Computed values

non-crystalline In-Zn oxide of metal composition In:Zn = 1:5, Zn atom (bonded to 4 O; 3.20 Å from the defect) at interstitial H (charge -1; as H on metal; nearest metals In at 1.8 Å, Zn at 1.8 Å, Zn at 2.8 Å, Zn at 2.9 Å and Zn at 3.0 Å) / LAK on r2SCAN geometries (remark: such values missed their lab check; a learned potential made the glass; usually not the lowest form at this charge) / ⁶⁷Zn quadrupole coupling constant (C_Q): -11.5 MHz
amorphous In-Ga-Zn-O (In:Ga:Zn = 1:3:6), Zn atom (bonded to 4 O; 2.35 Å from the defect) at interstitial H (charge -1; as a hydroxyl; nearest metals Zn at 2.3 Å, Zn at 2.5 Å, Ga at 2.6 Å, Ga at 2.6 Å and Zn at 2.7 Å) / HSE06 on r2SCAN geometries (remark: such values missed their lab check; a learned potential made the glass; it may ionize in a larger cell; metals trap two of the electrons, and in HSE06 such forms are almost never as stable as charge +1) / ⁶⁷Zn quadrupole coupling constant (C_Q): 26.8 MHz
amorphous In-Ga-Zn-O (In:Ga:Zn = 2:1:3), Zn atom (bonded to 4 O; 3.13 Å from the defect) at an O vacancy (charge +2; the missing O was bonded to 2 In and 1 Zn; nearest metals Zn at 2.1 Å, In at 2.4 Å, In at 2.8 Å, Zn at 3.1 Å and Zn at 3.1 Å) / HSE06 on r2SCAN geometries (remark: such values missed their lab check; a learned potential made the glass; includes a lasting rearrangement of the glass) / ⁶⁷Zn quadrupole coupling constant (C_Q): 18.5 MHz
non-crystalline Ga-Zn oxide of metal composition Ga:Zn = 1:2, Zn atom (bonded to 4 O at 1.87 to 2.09 Å) (the higher in coupling of 2 such), defect-free, quenched sample 3 / r2SCAN with semicore states (remark: such values missed their lab check; a learned potential made the glass) / ⁶⁷Zn quadrupole coupling constant (C_Q): 23.7 MHz